{"compound": "α-alumina", "space_group": "R-3c, #167", "system": "Ga atom occupying an Al lattice site adjacent to an Y atom occupying an Al lattice site (Ga(Al)–Y(Al)), charge -1, spin 1/2, about C1 symmetry, nucleus: O with 2 Al at 1.74 to 1.83 Å, 1 Ga at 2.04 Å and 1 Y at 2.20 Å, 2.04 Å from the atom with the most spin", "method": "PBEsol on HSE06 geometries", "remark": "this charge is never the stable one", "isotropic ¹⁷O hyperfine coupling a [MHz]": -155, "axial ¹⁷O hyperfine coupling b (A∥ = a + 2b) [MHz]": -18.2, "quadrupole coupling eQVzz/h of ¹⁷O [MHz]": 2.46, "net spin on the atom (in its Voronoi cell) [electrons]": 0.126}
{"compound": "Pb2ZrTiO6 (PZT 50/50)", "space_group": "R3m, #160", "system": "Ag atom occupying a Pb lattice site (Ag(Pb)), site 3a, first coordination shell 9 × O, average site–O distance 2.77 Å", "method": "DD-RSH-CAM", "remark": "a charge may not be stable; this method missed its lab check", "highest stable charge [e]": 1, "lowest stable charge [e]": -2}
{"compound": "amorphous Ga-Zn oxide (Ga:Zn = 1:1)", "system": "O atom (bonded to 1 Ga and 2 Zn; 3.11 Å from the defect) at interstitial H (charge -1; as a hydroxyl; nearest metals Zn at 2.4 Å, Ga at 2.5 Å, Ga at 2.6 Å, Zn at 2.6 Å and Ga at 2.9 Å)", "method": "DFT (r2SCAN)", "remark": "not checked against measurements; a learned potential made the glass; metals trap two of the electrons; without the cell's charged background, about 0.2 eV higher per unit of positive charge; with the core hole its sign may differ", "initial-state O 1s binding-energy shift (relative to its element's mean in the defect-free film) [eV]": -0.34, "initial-state O 1s binding-energy shift (relative to the same atom without the defect) [eV]": -0.07}
{"compound": "amorphous 1:3:6 indium-gallium-zinc oxide", "system": "H atom (of a hydroxyl; nearest O at 0.997 and 1.56 Å; its O has Zn at 1.90 Å (which has 4 O), Zn at 2.21 Å (5 O), In at 2.30 Å (6 O)) at interstitial H (charge -1; as a hydroxyl; nearest metals Zn at 2.3 Å, Zn at 2.4 Å, Ga at 2.6 Å, Zn at 2.6 Å and In at 3.0 Å)", "method": "DFT (r2SCAN)", "remark": "such values missed their lab check, which had only other elements; a learned potential made the glass; metals trap two of the electrons, and in HSE06 such forms are almost never as stable as charge +1; includes a lasting rearrangement of the glass", "quadrupole coupling C_Q of ²H [MHz]": 0.191, "field-gradient asymmetry η": 0.06}
{"compound": "4H-silicon carbide", "system": "vanadium atom occupying a Si lattice site adjacent to the Si vacancy, 4H polytype, charge -2, spin 1/2, on the hexagonal site of Si and the quasi-cubic site of Si, about C1 symmetry, nucleus: Si with 4 C at 1.82 to 1.91 Å, 1.82 Å from the atom with the most spin", "method": "hybrid DFT (HSE06)", "remark": "the ground state is unsure; the isotropic part lacks core polarization", "principal ²⁹Si hyperfine value (smallest in size) [MHz]": 27.3, "principal ²⁹Si hyperfine value (middle in size) [MHz]": 28.1, "principal ²⁹Si hyperfine value (largest in size) [MHz]": 30.0}
{"compound": "bixbyite indium oxide", "system": "Rh atom occupying an In lattice site (Rh(In)), In sublattice position coordinated by 6 O atoms, mean separation 2.18 Å, total spin magnetization 2 μB (charge state +2), 1 μB (charge state +1)", "method": "DD-r2SCAN", "remark": "such values missed their lab check", "vertical emission energy if radiative (electron capture at charge +2) [eV]": 1.78, "vertical photoionization energy (electron release from charge +1) [eV]": 3.41}
{"compound": "amorphous tin zinc oxide (Sn:Zn = 1:2 in atomic ratio) with interstitial hydrogen", "system": "154-atom supercell, sample 1, E_F at the CBM, referenced to ½H2", "method": "DFT (r2SCAN)", "remark": "a learned potential made the glass; the activation energy is too high, to judge by measurements on In-Ga-Zn oxides", "lowest formation energy plus long-range migration barrier (charge +1) [eV]": -0.14}
{"compound": "amorphous As2Se3 network", "system": "reaction As-Se + HF → As-F + H-Se of one molecule with one As-Se bond, single reaction site picked for a low TS: breaking bond 2.49 Å, first shell of attacked As 3 Se, first shell of leaving Se 2 As, angle at leaving atom 90°", "method": "r2SCAN on r2SCAN+rVV10 geometries", "remark": "barely checked against measurements; a learned potential made the glass; probably about 0.2 eV too low, to judge by coupled cluster on molecules", "transition-state energy (relative to the free gas and the empty glass) [eV]": 0.63, "activation barrier (from the molecule's lowest state beside the bond) [eV]": 0.82}
{"compound": "4-atom In cluster on bare C54 TiSi2, (001) face", "system": "putative global minimum, unreacted with the surface", "method": "DFT (PBEsol)", "remark": "the same calculation in r2SCAN+rVV10 missed its lab check; rests on an intact structure that is metastable against reacting with the surface; the thin slab distorts; the surface is metastable, as it has a lower form", "binding energy per atom against isolated adatoms (positive if bound) [eV]": 0.26, "energy to detach one atom as an isolated adatom [eV]": 0.40, "energy to split into adsorbed clusters of 2 and 2 atoms [eV]": 0.05}
{"compound": "the gas-phase protolysis W(CH3)5(OH) + H2O → W(CH3)4(OH)2 + CH4", "method": "r2SCAN-D4//ωB97X-D3(BJ)", "remark": "the same calculation in ωB97M-V missed its lab check on transition metals' reaction enthalpies", "reaction enthalpy at 298 K [kJ/mol]": -135.6}
{"compound": "Si3H8* → SiH3SiH2* + SiH3* over NiSi(111) terminated by Ni and Si, CO precoverage 8.6 nm⁻²", "system": "surface cell area 1.16 nm²", "method": "harmonic transition-state theory on rev-vdW-DF2", "remark": "this method missed its lab check on clean surfaces' barriers; the surface itself rearranges; the barrier may be too high, as the path starts above the reactants' lowest state; the layer rearranges into a higher form than its reference, and a lower one may exist", "log10 of the forward rate constant in s⁻¹ (200 °C)": -24.1, "log10 of the forward rate constant in s⁻¹ (300 °C)": -18.0, "log10 of the forward rate constant in s⁻¹ (400 °C)": -13.7}
{"compound": "(001)-oriented monoclinic HfO2 after surface hydroxylation (7.6 × 10¹⁴ OH/cm² in bridging sites)", "system": "Mo atom (in MoO2; bonded to 2 O, and to 3 O of the surface) of the adsorbed product of the step O-H* + O-MoO2Cl* → (O)2MoO2* + HCl (earlier: MoO2Cl2 binds at O-H and loses Cl as HCl), areal coverage of 0.95 per square nanometer", "method": "r2SCAN+rVV10", "remark": "the product may have lower forms", "shortest bond length Mo-O [Å]": 1.68, "longest bond length Mo-O [Å]": 1.79, "shortest bond length Mo-O (to the surface) [Å]": 1.92, "longest bond length Mo-O (to the surface) [Å]": 2.00, "height above the adsorbate-free surface's top heavy atom [Å]": 0.7}
{"compound": "first-order saddle point for formation of Ga(CH3CH)(C2H5)2 and HCl from Ga(C2H5)3 and atomic Cl via gas-phase abstraction", "system": "doublet pathway", "method": "ωB97X-D3(BJ)", "C-H distance (breaking bond) [Å]": 1.63, "C-H Mayer bond order (breaking bond)": 0.24, "Cl-H distance (forming bond) [Å]": 1.40, "Cl-H Mayer bond order (forming bond)": 0.71}
{"compound": "clean Al(111)", "system": "ordered monolayer of the amine C12H27N (R-NH2 → RNH2*, R = dodecyl), packing density 3.63 molecules/nm², 1 per supercell", "method": "rev-vdW-DF2", "remark": "this kind of calculation missed its lab check; such changes were mostly too negative; a thicker slab binds a little more weakly", "change in work function on coating [eV]": -2.37}
{"compound": "indium-doped zinc blende Zn0.67Mg0.33O, 4.17% of cation sites, with vacancy compensation on 2.08% of cation sites", "system": "0 GPa, Zn29Mg16In2O48 quasirandom supercell, single configuration", "method": "HSE06 on r2SCAN+rVV10 geometries", "remark": "this method missed its lab check", "computed band gap (counting any defect levels) [eV]": 2.67}
{"compound": "CH2CHCCH on Ir(100)", "method": "detailed balance with unit sticking on RPBE//rev-vdW-DF2", "remark": "the same calculation in rev-vdW-DF2 missed its lab check on binding energies", "log10 of the desorption rate constant in s⁻¹ (200 °C)": -14.1, "log10 of the desorption rate constant in s⁻¹ (300 °C)": -8.2, "log10 of the desorption rate constant in s⁻¹ (400 °C)": -4.1}
{"compound": "the gas-phase protolysis SiH2I2 + CH3SH → SiH2ISCH3 + HI", "method": "CCSD(T)//ωB97X-D3(BJ)", "reaction enthalpy at 298 K [kJ/mol]": 14.0}
{"compound": "WSe2 (tungsten diselenide)", "system": "lattice W atom given an initial recoil energy, 2H, struck atom bonded to 6 Se, 150-atom supercell, T = 0 K, r2SCAN+rVV10 lattice, kick direction near 3° off [10-10], 65° from pointing at a bonded neighbour, straight-line path 1.5 Å from the W atom 2.9 Å in front, one run after a 29.7 eV kick", "method": "DFT (r2SCAN)", "remark": "not checked against measurements", "energy stored in the relaxed damage [eV]": 9.06}
{"compound": "amorphous ternary oxide containing indium and gallium in a mole ratio of 1 to 1", "system": "O atom (bonded to 1 In and 2 Ga; 2.87 Å from the defect) at an O vacancy with one H 2.1 Å away (charge -1; as H on metal; the missing O was bonded to 2 In and 1 Ga; the metals nearest to the vacant site are Ga at 1.6 Å, In at 2.0 Å, In at 2.2 Å, In at 3.7 Å and Ga at 3.7 Å)", "method": "DFT (r2SCAN)", "remark": "such values missed their lab check; a learned potential made the glass; it may ionize in a larger cell; metals trap two of the electrons, and in HSE06 such forms are almost never as stable as charge +1", "quadrupole coupling C_Q of ¹⁷O [MHz]": 5.43, "field-gradient asymmetry η": 0.38}
{"compound": "mono-Cl-terminated Si(100)-(2×1) (one Cl bonded to each dimer atom)", "system": "etch step (*Ge)2(*GeCl)SiCl + Cl(g) → (*Ge)(*GeCl)SiCl2 + *Ge• (Cl• breaking the Si-Ge back bond, from the Si side; Ge in place of three of the site's Si neighbours), 1.18 nm² surface cell", "method": "RPBE//r2SCAN+rVV10", "remark": "not checked against measurements; its electronic state is in doubt; without the halogen atom's spin-orbit coupling", "reaction energy (from the separated reactants to the product) [eV]": -0.92}
{"compound": "H2O* + O* → 2 OH* on the Al-terminated Ni2Al3(10-11) surface", "method": "harmonic transition-state theory on RPBE//rev-vdW-DF2", "log10 of the forward rate constant in s⁻¹ (200 °C, per site at unit coverages)": 10.0, "log10 of the forward rate constant in s⁻¹ (300 °C, per site at unit coverages)": 10.3, "log10 of the forward rate constant in s⁻¹ (400 °C, per site at unit coverages)": 10.5, "log10 of the backward rate constant in s⁻¹ (300 °C, per site at unit coverages)": 3.5}
{"compound": "NbC (niobium carbide)", "space_group": "Fm-3m, #225", "system": "Be diffusing by the vacancy mechanism, substitutional on the Nb site, paired with V_Nb", "method": "DFT (r2SCAN)", "Bader charge of Be (at the transition state) [e]": 1.67, "magnetic moment of Be (at the transition state) [μB]": 0, "relaxation volume (at the transition state) [Å³]": -2.0, "shortest Be-C distance (at the transition state) [Å]": 1.80}
{"compound": "reactant complex of the gas-phase protolysis Ir(acac)(CO)2 + CH3CH(CH3)OH → Ir(CH3CH(CH3)O)(CO)2 + Hacac", "system": "singlet; Hacac: acetylacetone (enol), acac: acetylacetonate", "method": "PW6B95-D3(BJ)//ωB97X-D3(BJ)", "remark": "not checked against measurements", "enthalpy at 298 K relative to the separated reactants [kJ/mol]": -23.4}
{"compound": "cassiterite (tin dioxide)", "system": "Tc atom occupying a Sn lattice site (Tc(Sn)), Q = +1, S = 1, pseudo-C2h symmetry", "method": "DD-PBE0 on HSE06 geometries", "net spin on all the O atoms [electrons]": 0.33, "net spin on all the Sn atoms [electrons]": 0.06, "net spin on all the Tc atoms [electrons]": 1.61}